Crystal; Symmetry; System; Theory; Remark; Result
amorphous In-Ga mixed oxide with a molar In-to-Ga ratio of 3:1; -; "O atom (bonded to 2 In and 1 Ga; 3.22 Å from the defect) at interstitial H (charge +1; as a hydroxyl; nearest metals Ga at 2.4 Å, In at 2.5 Å, Ga at 2.5 Å, In at 2.6 Å and In at 3.3 Å)"; HSE06 on r2SCAN geometries; "such values missed their lab check; a learned potential made the glass; the sign means little, as η is near 1"; oxygen-17 quadrupolar coupling C_Q 4.21 MHz
adlayer of IrCp on Ir(211); -; 1.82 nm² cell; rev-vdW-DF2; -; "work function at a coverage of 4.4 per nm² 3.60 eV; Bader net charge per adsorbed species (mean) at 4.4/nm² 0.01 e"
180° domain boundary on (10-10) in wurtzite BeO; -; the zigzag inversion boundary IDB*, at +2% biaxial strain across the polar axis; r2SCAN+rVV10; -; "mean bond distance around Be atoms in the domain interior 1.661 angstrom; mean Be bond length at the domain wall 1.655 angstrom; ⟨d(Be)⟩, saddle point of wall motion 1.648 angstrom"
Si(111) with one H on each top Si atom; -; etch step (*Si)SiF3 + HF(g) → *SiH + SiF4(g) (HF breaking the last Si-Si back bond), 1.15 nm² cell; RPBE//r2SCAN+rVV10; r2SCAN+rVV10 missed its lab check on barriers; "activation energy from the adsorbed state 1.67 eV; energy of the TS referenced to the separated reactants 1.64 eV; Ea,rev (from the adsorbed products) 2.85 eV"
Hf(NMe2)4 adsorbed on fluorinated monoclinic HfO2(-111), with 18.3 F per nm²; -; coverage 0.76 per nm², intact; rev-vdW-DF2//r2SCAN+rVV10; "not checked against measurements; the surface is metastable, as it has a lower form; a bond of the surface opens"; ΔE_ads (negative means binding) -2.03 eV
hexagonal SiC (4H, P6₃mc) with 1.3×10²¹ P atoms/cm³ occupying 2.78% of the C positions; -; periodic array of neutral dopants, site beside 4 Si (hexagonal), at the undoped r2SCAN lattice, site symmetry 3m, no spin-orbit coupling; r²SCAN; "the same calculation in HSE06 missed its lab check; another form is close in energy, and other methods may prefer it"; "calculated carrier-induced bandgap shift at matched electron density (undoped host, uniform neutralising background) -0.012 eV; optical effective mass m*_opt of the dopant-free host with as many extra electrons and a uniform neutralizing background 0.443 m_0; unscreened plasma frequency of the undoped host with the same number of electrons in a jellium background 2.05 eV"
O-precovered Ru(10-15) (8.9 O per nm²) with adsorbed H2; -; 1.35 nm² cell; rev-vdW-DF2; "this method missed its lab check on clean surfaces; the search may have missed a lower arrangement of the layer"; binding energy to the surface (negative if bound) -0.21 eV
adsorbate-free Mo(110) surface; -; ordered monolayer of the carboxylic acid C3H6O2 (R-COOH → RCOO* + ½ H2, R = ethyl), 4.77 molecules per nm², 1 per cell; optB88-vdW on rev-vdW-DF2 geometries; "this kind of calculation missed its lab check; such changes were mostly too negative; noisy by about 0.05 eV; a carboxylate has bent over, and binds through its carbon too"; work function shift ΔΦ on coating -0.86 eV
β-Si3N4; -; N self-interstitial (N_i), in its lowest form at each charge; HSE06; not checked against measurements; "lowest eigenvalue of the elastic dipole tensor in charge state -1, with the Fermi level at the VBM (positive for lattice expansion) 0.9 eV; P2 (principal elastic dipole components ordered P1 ≤ P2 ≤ P3, positive = expansive), q = -1, EF = E_VBM 13.0 eV; largest principal elastic dipole component, q = -1, Fermi level referenced to and set at the VBM (positive sign for lattice dilation) 22.2 eV"
amorphous In-Ga oxide (In:Ga = 1:1); -; "O atom (bonded to 3 Ga; 2.88 Å from the defect) at interstitial H (charge -1; as H on metal; nearest metals In at 1.8 Å, Ga at 2.1 Å, In at 2.3 Å, Ga at 3.3 Å and In at 3.4 Å)"; LAK on r2SCAN geometries; "such values missed their lab check; a learned potential made the glass; usually not the lowest form at this charge"; oxygen-17 quadrupolar coupling C_Q 4.97 MHz
Ag; Fm-3m; cleavage on the (111) plane, cut between atomic planes 2.37 Å apart; r²SCAN; -; "rigid decohesion energy at an opening of 0.15 Å 0.061 J m⁻²; rigid decohesion energy at an opening of 0.3 Å 0.199 J m⁻²; rigid decohesion energy at an opening of 0.45 Å 0.373 J m⁻²; rigid decohesion energy at an opening of 0.51 Å 0.445 J m⁻²; rigid decohesion energy at an opening of 0.6 Å 0.553 J m⁻²; rigid decohesion energy at an opening of 0.8 Å 0.781 J m⁻²"
the gas-phase abstraction Cu(iPr-amd) + OH → Cu(CH3CH(CH2)NC(CH3)NCH(CH3)CH3) + H2O; -; iPr-amd: N,N'-diisopropylacetamidinate; ωB97M-V//ωB97X-D3(BJ); -; "Eckart tunnelling correction κ for the highest-energy TS at 100 °C 1; Eckart tunnelling correction κ for the highest-energy TS at 200 °C 1; Eckart tunnelling correction κ for the highest-energy TS at 300 °C 1; Eckart tunnelling correction κ for the highest-energy TS at 400 °C 1"